G0W0@ωB97X-D3(BJ)//ωB97X-D3(BJ) gives gaseous PhSH (name: benzenethiol) (remark: not checked against measurements) a negative of the energy of occupied level 14 relative to vacuum, counted from the highest, degenerate levels grouped of 22.3 eV, a negative of the energy of occupied level 15 relative to vacuum, counted from the highest, degenerate levels grouped of 23.8 eV, a negative of the energy of occupied level 16 relative to vacuum, counted from the highest, degenerate levels grouped of 24.5 eV and a negative of the energy of occupied level 17 relative to vacuum, counted from the highest, degenerate levels grouped of 26.7 eV.
G0W0@ωB97X-D3(BJ)//ωB97X-D3(BJ) predicts that gaseous SbMe2(NEt2) (name: (diethylamido)dimethylantimony) (remark: not checked against measurements) has a negative of the energy of occupied level 14 relative to vacuum, counted from the highest, degenerate levels grouped of 17.1 eV, a negative of the energy of occupied level 15 relative to vacuum, counted from the highest, degenerate levels grouped of 18.9 eV, a negative of the energy of occupied level 16 relative to vacuum, counted from the highest, degenerate levels grouped of 20.6 eV, a negative of the energy of occupied level 17 relative to vacuum, counted from the highest, degenerate levels grouped of 21.9 eV, a negative of the energy of occupied level 18 relative to vacuum, counted from the highest, degenerate levels grouped of 22.5 eV and a negative of the energy of occupied level 19 relative to vacuum, counted from the highest, degenerate levels grouped of 22.8 eV.
G0W0@ωB97X-D3(BJ)//ωB97X-D3(BJ) gives gaseous Hmmp (name: 1-methoxy-2-methyl-2-propanol) (remark: not checked against measurements) a negative of the energy of occupied level 14 relative to vacuum, counted from the highest, degenerate levels grouped of 21.4 eV, a negative of the energy of occupied level 15 relative to vacuum, counted from the highest, degenerate levels grouped of 22.5 eV, a negative of the energy of occupied level 16 relative to vacuum, counted from the highest, degenerate levels grouped of 23.4 eV, a negative of the energy of occupied level 17 relative to vacuum, counted from the highest, degenerate levels grouped of 25.2 eV, a negative of the energy of occupied level 18 relative to vacuum, counted from the highest, degenerate levels grouped of 31.2 eV and a negative of the energy of occupied level 19 relative to vacuum, counted from the highest, degenerate levels grouped of 32.3 eV.
G0W0@ωB97X-D3(BJ)//ωB97X-D3(BJ) gives gaseous [ZnF2]2 (name: zinc difluoride dimer) (remark: not checked against measurements) a negative of the energy of occupied level 14 relative to vacuum, counted from the highest, degenerate levels grouped of 35.0 eV and a negative of the energy of occupied level 15 relative to vacuum, counted from the highest, degenerate levels grouped of 36.9 eV.
G0W0@ωB97X-D3(BJ)//ωB97X-D3(BJ) gives gaseous Mg(OH)(dmap) (name: (1-dimethylamino-2-propoxo)(hydroxo)magnesium) (remark: not checked against measurements) a negative of the energy of occupied level 14 relative to vacuum, counted from the highest, degenerate levels grouped of 16.3 eV, a negative of the energy of occupied level 15 relative to vacuum, counted from the highest, degenerate levels grouped of 16.9 eV, a negative of the energy of occupied level 16 relative to vacuum, counted from the highest, degenerate levels grouped of 17.2 eV, a negative of the energy of occupied level 17 relative to vacuum, counted from the highest, degenerate levels grouped of 18.8 eV, a negative of the energy of occupied level 18 relative to vacuum, counted from the highest, degenerate levels grouped of 20.6 eV and a negative of the energy of occupied level 19 relative to vacuum, counted from the highest, degenerate levels grouped of 22.8 eV.
G0W0@ωB97X-D3(BJ)//ωB97X-D3(BJ) predicts that gaseous InF3(thf) (name: trifluoro(tetrahydrofuran)indium) (remark: not checked against measurements) has a negative of the energy of occupied level 14 relative to vacuum, counted from the highest, degenerate levels grouped of 18.6 eV, a negative of the energy of occupied level 15 relative to vacuum, counted from the highest, degenerate levels grouped of 21.1 eV, a negative of the energy of occupied level 16 relative to vacuum, counted from the highest, degenerate levels grouped of 25.3 eV, a negative of the energy of occupied level 17 relative to vacuum, counted from the highest, degenerate levels grouped of 25.3 eV, a negative of the energy of occupied level 18 relative to vacuum, counted from the highest, degenerate levels grouped of 26.4 eV and a negative of the energy of occupied level 19 relative to vacuum, counted from the highest, degenerate levels grouped of 34.0 eV.
G0W0@ωB97X-D3(BJ)//ωB97X-D3(BJ) predicts that gaseous ZnH(NEt2) (name: (diethylamido)hydridozinc) (remark: not checked against measurements) has a negative of the energy of occupied level 14 relative to vacuum, counted from the highest, degenerate levels grouped of 16.9 eV, a negative of the energy of occupied level 15 relative to vacuum, counted from the highest, degenerate levels grouped of 19.4 eV, a negative of the energy of occupied level 16 relative to vacuum, counted from the highest, degenerate levels grouped of 20.2 eV, a negative of the energy of occupied level 17 relative to vacuum, counted from the highest, degenerate levels grouped of 22.9 eV, a negative of the energy of occupied level 18 relative to vacuum, counted from the highest, degenerate levels grouped of 24.5 eV and a negative of the energy of occupied level 19 relative to vacuum, counted from the highest, degenerate levels grouped of 27.1 eV.
G0W0@ωB97X-D3(BJ)//ωB97X-D3(BJ) gives gaseous Sn(MeCp)2 (name: bis(methylcyclopentadienyl)tin) (remark: not checked against measurements) a negative of the energy of occupied level 14 relative to vacuum, counted from the highest, degenerate levels grouped of 16.4 eV, a negative of the energy of occupied level 15 relative to vacuum, counted from the highest, degenerate levels grouped of 17.4 eV, a negative of the energy of occupied level 16 relative to vacuum, counted from the highest, degenerate levels grouped of 17.7 eV, a negative of the energy of occupied level 17 relative to vacuum, counted from the highest, degenerate levels grouped of 21.0 eV, a negative of the energy of occupied level 18 relative to vacuum, counted from the highest, degenerate levels grouped of 21.9 eV and a negative of the energy of occupied level 19 relative to vacuum, counted from the highest, degenerate levels grouped of 23.6 eV.
G0W0@ωB97X-D3(BJ)//ωB97X-D3(BJ) gives gaseous Zn(OH)(Me-amd) (name: (N,N'-dimethylacetamidinato)(hydroxo)zinc) (remark: not checked against measurements) a negative of the energy of occupied level 14 relative to vacuum, counted from the highest, degenerate levels grouped of 15.8 eV, a negative of the energy of occupied level 15 relative to vacuum, counted from the highest, degenerate levels grouped of 16.2 eV, a negative of the energy of occupied level 16 relative to vacuum, counted from the highest, degenerate levels grouped of 16.3 eV, a negative of the energy of occupied level 17 relative to vacuum, counted from the highest, degenerate levels grouped of 16.4 eV, a negative of the energy of occupied level 18 relative to vacuum, counted from the highest, degenerate levels grouped of 17.0 eV and a negative of the energy of occupied level 19 relative to vacuum, counted from the highest, degenerate levels grouped of 17.5 eV.
G0W0@ωB97X-D3(BJ)//ωB97X-D3(BJ) predicts that gaseous SnMe3(NHtBu) (name: (tert-butylamido)trimethyltin) (remark: not checked against measurements) has a negative of the energy of occupied level 14 relative to vacuum, counted from the highest, degenerate levels grouped of 22.4 eV, a negative of the energy of occupied level 15 relative to vacuum, counted from the highest, degenerate levels grouped of 23.7 eV and a negative of the energy of occupied level 16 relative to vacuum, counted from the highest, degenerate levels grouped of 26.8 eV.
G0W0@ωB97X-D3(BJ)//ωB97X-D3(BJ) gives gaseous SiMe2(OMe)2 (name: dimethoxydimethylsilane) (remark: not checked against measurements) a negative of the energy of occupied level 14 relative to vacuum, counted from the highest, degenerate levels grouped of 22.2 eV, a negative of the energy of occupied level 15 relative to vacuum, counted from the highest, degenerate levels grouped of 22.4 eV, a negative of the energy of occupied level 16 relative to vacuum, counted from the highest, degenerate levels grouped of 23.1 eV and a negative of the energy of occupied level 17 relative to vacuum, counted from the highest, degenerate levels grouped of 31.0 eV.
G0W0@ωB97X-D3(BJ)//ωB97X-D3(BJ) predicts that gaseous GaBr3(NHMe2) (name: tribromo(dimethylamine)gallium) (remark: not checked against measurements) has a negative of the energy of occupied level 14 relative to vacuum, counted from the highest, degenerate levels grouped of 23.3 eV, a negative of the energy of occupied level 15 relative to vacuum, counted from the highest, degenerate levels grouped of 23.8 eV, a negative of the energy of occupied level 16 relative to vacuum, counted from the highest, degenerate levels grouped of 23.8 eV, a negative of the energy of occupied level 17 relative to vacuum, counted from the highest, degenerate levels grouped of 26.9 eV, a negative of the energy of occupied level 18 relative to vacuum, counted from the highest, degenerate levels grouped of 26.9 eV and a negative of the energy of occupied level 19 relative to vacuum, counted from the highest, degenerate levels grouped of 30.4 eV.
G0W0@ωB97X-D3(BJ)//ωB97X-D3(BJ) predicts that gaseous GaMe2(OPh) (name: dimethyl(phenoxo)gallium) (remark: not checked against measurements) has a negative of the energy of occupied level 14 relative to vacuum, counted from the highest, degenerate levels grouped of 16.0 eV, a negative of the energy of occupied level 15 relative to vacuum, counted from the highest, degenerate levels grouped of 17.0 eV, a negative of the energy of occupied level 16 relative to vacuum, counted from the highest, degenerate levels grouped of 19.0 eV, a negative of the energy of occupied level 17 relative to vacuum, counted from the highest, degenerate levels grouped of 19.6 eV, a negative of the energy of occupied level 18 relative to vacuum, counted from the highest, degenerate levels grouped of 22.1 eV and a negative of the energy of occupied level 19 relative to vacuum, counted from the highest, degenerate levels grouped of 22.3 eV.